With DD-PBE0 on HSE06 geometries, we obtain for a pair made of substitutional manganese on the gallium site and substitutional zinc on the gallium site in gallium mononitride (charge -1, spin 2, about Cs symmetry, nucleus: Ga with 4 N at 1.93 to 1.95 Å, 3.21 Å from the atom with the most spin, mean of 2 alike) a quadrupole coupling eQVzz/h of ⁶⁹Ga of -4.41 MHz and a net spin on the atom (in its Voronoi cell) of 0.010 electrons.